Task: estimate the GGA-PBEsol result for the band of the rock of CH3 bonded to C (mixed with the C-C stretch of CH3 bonded to C; the 3rd highest in wavenumber of 5 such; 6 modes per cell) at the reacting site after the step O-H* + Hf(OiPr)4 → O-Hf(OiPr)3* + iPrOH on α-cristobalite SiO2(101) with 4.9 single silanols per nm² (1.6 nm² cell) (remark: such values missed their lab check in r2SCAN+rVV10; another conformer than in r2SCAN+rVV10; the product may have lower forms).
Answer: intensity-weighted mean harmonic frequency 894 1/cm

Q: What does harmonic transition-state theory on optB88-vdW//rev-vdW-DF2 give for the reaction AlH(Me-amd)* → Al(Me-amd)* + H* on Ni(111) (Me-amd: N,N'-dimethylacetamidinate) (remark: the same calculation in rev-vdW-DF2 missed its lab check on barriers; no saddle, as the path falls straight to the products)?
A: The log10 of the forward rate constant in s⁻¹ at 200 °C is 12.0, the log10 of the forward rate constant in s⁻¹ at 300 °C is 12.4, the log10 of the forward rate constant in s⁻¹ at 400 °C is 12.7 and the log10(k_rev/s⁻¹) at 300 °C, per site at unit coverages is 3.9.

Task: estimate the r²SCAN+rVV10 result for a 4-atom In cluster on bare CoSi2(111), ending in a Si-Co-Si trilayer (lowest flat-lying form).
Answer: min. d(In–In), intracluster 3.79 Å, shortest distance to a surface Si atom 2.90 Å, net atomic charge summed over the cluster, Bader method 1.51 e, cluster net spin magnetic moment from Hirshfeld analysis 0.0 μ_B and adhesion energy from a single-point free-cluster reference at the supported geometry (positive if bound) 10.79 eV

Task: estimate the HSE result for K incorporated on the In sublattice in zinc-blende InSb (F-43m).
Answer: nearest-neighbour K–Sb distance, charge state 0 3.18 Å and K dopant offset from the lattice site at q = 0 1.60 Å

Q: What does r²SCAN ΔSCF on r²SCAN+rVV10 geometries give for a Si atom (bonded to 3 H and N; one of 2 alike) of intact adsorbed trisilylamine on ZrO2(-111) (monoclinic, hydroxylated, bridging OH at 4.5 nm⁻²) (θ = 0.75 nm⁻²) (remark: not checked against measurements)?
A: The Si 2p3/2 CLS (reference: Si bonded to 3 H and N in SiH3(NSi2H6) gas) is -1.63 eV, the silicon 2p3/2 initial-state core-level shift relative to Si bonded to 3 H and N in gaseous SiH3(NSi2H6) is -0.25 eV and the final-state (screening) contribution to the Si 2p3/2 core-level shift relative to Si bonded to 3 H and N in gaseous SiH3(NSi2H6) is -1.38 eV.

Q: What does rev-vdW-DF2//r²SCAN+rVV10 give for the reaction Sc(OH)* + F* + H2O(g) → Sc(OH)2* + HF(g) at a top Sc atom (originally bonded to 5 F) on ScF3(100) at its fivefold site (1.62 nm² cell) (remark: not checked against measurements; includes a rearrangement of the surface)?
A: The reaction energy of ligand uptake is 0.49 eV.

Task: estimate the HSE result for Na incorporated on the Al sublattice in corundum (Al2O3) (charge +1, spin 3/2, about C3 symmetry, nucleus: O with 4 Al at 1.84 to 2.04 Å, 2.77 Å from the atom with the most spin, mean of 3 alike) (remark: the ground state is unsure).
Answer: N_p↑ − N_p↓ in the atom's PAW sphere 0.019 electrons

Q: What does harmonic transition-state theory on optB88-vdW//rev-vdW-DF2 give for the reaction CH3OH* → CH3* + OH* on Ir(111) precovered with 1.9 (MeCp) per nm² (surface cell area 1.61 nm²) (remark: the same calculation in rev-vdW-DF2 missed its lab check on clean surfaces' barriers)?
A: The log10 of the forward rate constant in s⁻¹ at 200 °C is -7.6, the log10 of the forward rate constant in s⁻¹ at 300 °C is -4.3, the log10 of the forward rate constant in s⁻¹ at 400 °C is -1.9, the log10(k_rev/s⁻¹) at 300 °C, per site at unit coverages is -6.8 and the log10 of the reactive sticking coefficient at 300 °C, neglecting site blocking by the layer is -14.3.

Task: estimate the TASK result for interstitial copper near the Si(001)/SiO2 interface (model 2) (2.7 Å into the Si from interface 1, bonded to 1 O + 6 Si at charge +1, bonded to 1 O + 1 Si at charge -1) (remark: one site in one model; includes a wider rearrangement of the stack; its depth differs with its charge).
Answer: effective correlation energy U (negative for negative-U behavior), charge state 0 -0.24 eV

Q: What does r²SCAN+rVV10//rev-vdW-DF2 give for the reaction Rh(acac)(CO)2* → Rh(CH3C(O)CHC(CH2)O)(CO)2* + H* on Rh(111) precovered with 7.6 CO per nm² (1.57 nm² cell, acac: acetylacetonate) (remark: the same calculation in rev-vdW-DF2 missed its lab check on clean surfaces' barriers; the barrier may be far too high, as the path may not begin at the reactant's lowest pose; the slab's lower magnetic state isn't used)?
A: The activation energy from the adsorbed reactant is 0.63 eV, the apparent activation barrier, referenced to the gas-phase reactant is -2.34 eV and the ΔE_a,app (covered − clean), with gas-phase reference states is 1.28 eV.

Task: estimate the r²SCAN+rVV10 result for an ordinary bond between two Si atoms near the boundary between SiO2 and Si0.75Ge0.25(001) epitaxially strained to Si (1.6 Å into the Si0.75Ge0.25 from interface 1, total charge 0, reaction: Si-Si + H2S → Si-SH + H-Si) (remark: one path at one site in one model; an end point may not be fully relaxed; more than one step, with one saddle converged; the reactants have a lower arrangement; not checked against measurements).
Answer: barrier for the forward reaction 2.03 eV

Task: estimate the ωB97M-V/SMD//B3LYP-D4 result for neutral Si–Ge bond hydrolysis in SiH2(GeH3)–GeH3 (SiGe cluster model) in water (2 additional explicit water molecules, pure water, direct pathway without an adduct) (remark: this method missed its lab check; rough, as its top isn't a saddle; ωB97M-V's barriers for Ge and SiGe are far above those from measured etch rates).
Answer: contribution of the gas-phase electronic energy to Δ‡G at T = 25 °C 249.7 kJ mol⁻¹, continuum solvation contribution to ΔG‡ at 25 °C -165.6 kJ mol⁻¹, zero-point energy contribution to the Gibbs free energy of activation at 25 °C 1.7 kJ mol⁻¹, thermal enthalpy component of the free energy barrier at 25 °C -1.7 kJ mol⁻¹ and entropy term (-TΔS) of the free energy barrier at 25 °C 42.6 kJ mol⁻¹

Task: estimate the r²SCAN with a full core hole result for a random O atom in amorphous oxide with a metal composition of In:Ga:Zn = 3:1:2 (undefected) (remark: such values missed their lab check; a learned potential made the glass).
Answer: O K-edge XAS centroid (528–548 eV, 1 eV broadening, calibrated to the measured ZnO peak, averaged over 56 sites) 538.45 eV, O K-edge XANES centroid energy (min. of 56 sites, range 528–548 eV, broadening 1 eV, calibrated to the expt. ZnO peak) 538.07 eV, spectral centre of mass of the O K-edge absorption (528 to 548 eV, 1 eV smearing, calibrated using the measured peak of ZnO, maximum among 56 sites) 539.05 eV, site-to-site variation (1σ) in the O K-edge XAS centroid energy across 56 sites 0.22 eV, E_centroid (O K-edge XAS, 528–548 eV, 1 eV broadening, calibrated to expt. ZnO peak, avg. of the 3 sites bonded to 2 In + 1 Ga) 538.35 eV and centre of gravity of the oxygen K-edge absorption spectrum over 528–548 eV, with 1 eV broadening and calibration to the measured peak of ZnO, averaged across the 4 sites with 2 In, 1 Ga and 1 Zn as bonded neighbours 538.50 eV

Task: estimate the HSE result for the S–B complex (S_{Ge}–B_{Ge}) in Ge-I (at the measured lattice, charge 0, spin 1/2, about Cs symmetry, nucleus: Ge with 4 Ge at 2.44 to 2.45 Å, 3.95 Å from the atom with the most spin) (remark: the isotropic part lacks core polarization).
Answer: ⁷³Ge isotropic HF parameter a -20.4 MHz and uniaxial part (A∥ − A_iso)/2 of the Ge-73 hyperfine tensor -1.90 MHz

Task: estimate the PBE0-D3(BJ)//ωB97X-D3(BJ) result for the reactant complex of the gas-phase protolysis Ta(CH3)3Cl2 + CH3C(O)OH → Ta(CH3C(O)O)(CH3)2Cl2 + CH4 (singlet) (remark: not checked against measurements).
Answer: H_rel (298 K, separated reactants as zero) -38.3 kJ mol⁻¹

Task: estimate the r²SCAN+rVV10 result for Mn_2 supported on CH3-passivated Si(111), every top-layer Si atom capped by a single CH3 (remark: this method missed its lab check; reactions weren't searched for, so a lower one may exist).
Answer: energy difference E(surface bonds broken) − E(lowest intact form) -0.38 eV